tetragonal Ba4CuZn (P4/mmm) by r2SCAN+rVV10 -> optical reflectivity R at 450 nm 43 %, optical reflectivity R at 550 nm 47 %, optical reflectivity R at 633 nm 53 %, optical reflectivity R at 650 nm 54 %
monoclinic Y8P4S3 (C2/m) by DFT-r2SCAN -> optical reflectivity R at 450 nm 24 %, optical reflectivity R at 550 nm 18 %, optical reflectivity R at 633 nm 27 %, optical reflectivity R at 650 nm 31 %
orthorhombic YSc4Mg2 (Cmmm) by DFT-r2SCAN -> optical reflectivity R at 450 nm 47 %, optical reflectivity R at 550 nm 51 %, optical reflectivity R at 633 nm 56 %, optical reflectivity R at 650 nm 57 %
rhombohedral W2Mo5 (R-3m) by DFT-r2SCAN -> optical reflectivity R at 450 nm 60 %, optical reflectivity R at 550 nm 58 %, optical reflectivity R at 633 nm 59 %, optical reflectivity R at 650 nm 58 %